Computed values

PBEsol predicts that a neutral Zn vacancy in Ca2Rh3Zn in R-3m (24-atom cell) has a density of states N(E) averaged over approximately E_F ± 0.4 eV of 0.944 states/eV per atom.
N12 predicts that a neutral palladium antisite on the gold site (PdAu) in Pd₅AuIn₄ in #123 (40-atom simulation cell) has a density of states N(E) averaged over approximately E_F ± 0.4 eV of 0.346 states/eV per atom.
HSE06 gives an arsenic atom occupying a nitrogen lattice site (AsN) in Ba₂PdCuN in #123 (1/6 substitution) a density of states N(E) averaged over approximately E_F ± 0.4 eV of 0.141 states/eV per atom.
SOGGA gives Sc₆BiSb₃Te₂ in #5 a density of states N(E) averaged over approximately E_F ± 0.4 eV of 0.458 states/eV per atom.
MS-B86bl predicts that a molybdenum atom occupying a tantalum lattice site (MoTa) in HfTaSe in #129 (1/8 substitution) has a density of states N(E) averaged over approximately E_F ± 0.4 eV of 0.516 states/eV per atom.
r2SCAN predicts that a silver atom occupying a platinum lattice site (AgPt) in FePtCu₂ in #119 (1/8 substitution) has a density of states N(E) averaged over approximately E_F ± 0.4 eV of 0.568 states/eV per atom, a near-E_F spin polarization of -56.01 %, a cell spin magnetic moment of 28.61 μB and a largest atomic spin magnetic moment of 3.331 μB.
PBEsol predicts that an indium atom occupying a silicon lattice site (InSi) (site 1 of 10) in ordered Ge₀.₅Si₆.₅C in #8 (1/26 substitution) has a density of states N(E) averaged over approximately E_F ± 0.4 eV of 0.168 states/eV per atom.
MS-B86bl gives a neutral Rh vacancy in Rh6In3B2Sn2 in P-62m (26-atom cell) a density of states N(E) averaged over approximately E_F ± 0.4 eV of 0.361 states/eV per atom.
optB88-vdW gives a tellurium atom occupying a bismuth lattice site (TeBi) in SrCuBi in #187 (1/8 substitution) a density of states N(E) averaged over approximately E_F ± 0.4 eV of 0.282 states/eV per atom.
GFN1-xTB (tight binding) predicts that Cu₂I₃ in #9 has a density of states N(E) averaged over approximately E_F ± 0.4 eV of 1.701 states/eV per atom.
HSE06 gives a neutral cobalt antisite on the silicon site (CoSi) in CoAlSi in #11 (36-atom simulation cell) (remark: doubtful: the average over energy may be far from the value at the Fermi level itself, and can even change the other way) a density of states N(E) averaged over approximately E_F ± 0.4 eV of 0.287 states/eV per atom.
LDA gives Pd3NiSe8 in C2/m a density of states N(E) averaged over approximately E_F ± 0.4 eV of 0.425 states/eV per atom.
AM05 gives Nb₅Mo in #65 a density of states N(E) averaged over approximately E_F ± 0.4 eV of 1.192 states/eV per atom.
r2SCAN gives a barium atom occupying a potassium lattice site (BaK) in KCu₄S₃ in #123 (1/4 substitution) a density of states N(E) averaged over approximately E_F ± 0.4 eV of 0.437 states/eV per atom.
HSE06 predicts that WTiO₄ in #26 has a density of states N(E) averaged over approximately E_F ± 0.4 eV of 0.233 states/eV per atom.
optB88-vdW predicts that TiIrGe in #187 has a density of states N(E) averaged over approximately E_F ± 0.4 eV of 0.650 states/eV per atom.